DFT-r2SCAN run on hexagonal In3 Ir1 Si2 Y3 (space group P-62m) finished: electric field gradient Vzz at Ir = 7.14 ×10²¹ V/m², EFG asymmetry parameter η at the Ir site = 0.00, size of the Ir NMR quadrupolar coupling CQ = 141 MHz, highest ν_NQR(Ir) = 70.5 MHz